With r2SCAN+SOC, we obtain for SrAgAl (space group P-62m) (on the lattice of SrAgIn) a DOS within ~0.2 eV of EF of 0.555 states/eV per atom.